amorphous InGaZnO4, Zn atom (bonded to 4 O; to 5 O without the defect; 3.99 Å from the defect) at interstitial H (charge -1; as H on metal; nearest metals Ga at 1.6 Å, Zn at 1.8 Å, Zn at 2.9 Å, Zn at 3.2 Å and Zn at 3.3 Å) by r2SCAN meta-GGA (remark: not checked against measurements; a learned potential made the glass; the structure isn't a minimum in HSE06; usually not the lowest form at this charge; without the cell's charged background, about 0.2 eV higher per unit of positive charge; with the core hole its sign may differ) → initial-state Zn 1s binding-energy shift (relative to its element's mean in the defect-free film) 0.01 eV, initial-state Zn 1s binding-energy shift (relative to the same atom without the defect) 0.00 eV